First-principles data

Ni4V4NbP4 [I4/m, #87] | r2SCAN | magnetization M 0.00 μB per atom
UKGeO5 [C2/c, #15] | r²SCAN+U | magnetization M 0.00 μB per atom
Nb3IBr7 [P3m1, #156] | r²SCAN+rVV10 | magnetization M 0.00 μB per atom
Co10Mn4CrSi5 [R-3m, #166] | r2SCAN | magnetization M 1.20 μB per atom
Mn2CaO4 [Fddd, #70] | r²SCAN+U | magnetization M 0.00 μB per atom
VRb3F6 [C2/m, #12] | r²SCAN+U | magnetization M 0.20 μB per atom
NpNiLaO6 [P-31c, #163] | r²SCAN+U | magnetization M 0.00 μB per atom
CuKRbCl4 [P2_1/m, #11] | r²SCAN+rVV10 | magnetization M 0.00 μB per atom
CeCrB4 [Pbam] | r2SCAN | magnetization M 0.00 μB per atom
Ce3OsI3 [P21/m] | r²SCAN+rVV10 | magnetization M 0.00 μB per atom
Y3La [P-6m2, #187] | r2SCAN | magnetization M 0.10 μB per atom
BiMn2O2(AsO4) [Pnma] | r²SCAN+U | magnetization M 0.00 μB per atom
SnMn4Ti5 [P4/mmm, #123] | r2SCAN | magnetization M 0.00 μB per atom
FeSr2O3Br [P4/nmm, #129] | r²SCAN+U+rVV10 | magnetization M 0.00 μB per atom
Cu2C2N3H2Br2 [C2/c, #15] | r2SCAN | magnetization M 0.00 μB per atom
RhCoAs [P4/nmm, #129] | r2SCAN | magnetization M 0.00 μB per atom